{"formula": "wurtzite GaN", "sg": "#186", "case": "point defect V_N, charge 0, spin 1/2, about Cs symmetry, nucleus: Ga with 3 N at 1.95 to 1.96 Å, with the most spin", "xc": "PBEsol on HSE06 geometries", "remark": "the isotropic part lacks core polarization", "Fermi contact term for ⁶⁹Ga [MHz]": 662, "⁶⁹Ga anisotropic hyperfine parameter b (A∥ = a + 2b) [MHz]": 26.4}
{"formula": "monoclinic InGaZnO4", "sg": "#10", "case": "Li_Zn-V_O complex, Ga and Zn ordered in rows, charge 0, spin 1/2, on the O site with 3 In and 1 Zn at a mean 2.12 Å, about Cs symmetry, nucleus: Ga with 5 O at 1.86 to 2.14 Å, 3.61 Å from the atom with the most spin, mean of 2 alike", "xc": "HSE06", "remark": "this charge is never the stable one; the isotropic part lacks core polarization", "Fermi contact term for ⁶⁹Ga [MHz]": 60.3, "⁶⁹Ga anisotropic hyperfine parameter b (A∥ = a + 2b) [MHz]": 1.57}
{"formula": "beta-Ga2O3", "sg": "#12", "case": "Al_Ga-O_i complex, charge -1, spin 1/2, on the Ga site with 6 O at a mean 2.00 Å, about C1 symmetry, nucleus: Ga with 5 O at 1.86 to 1.99 Å, 1.99 Å from the atom with the most spin", "xc": "r2SCAN on HSE06 geometries", "remark": "this charge is never the stable one; the isotropic part lacks core polarization; in a test radical the isotropic part was over 25% off the all-electron value", "Fermi contact term for ⁶⁹Ga [MHz]": -77.5, "⁶⁹Ga anisotropic hyperfine parameter b (A∥ = a + 2b) [MHz]": -1.26}
{"formula": "zincblende GaAs", "case": "point defect V_As, charge +2, spin 1/2, about C3v symmetry, nucleus: Ga with 4 As at 2.45 to 2.46 Å, 7.83 Å from the atom with the most spin, mean of 6 alike", "xc": "PBEsol on HSE06 geometries", "remark": "this charge is never the stable one; rough, as it's sensitive to the k-mesh; the isotropic part lacks core polarization", "Fermi contact term for ⁶⁹Ga [MHz]": 14.7, "⁶⁹Ga anisotropic hyperfine parameter b (A∥ = a + 2b) [MHz]": 0.45}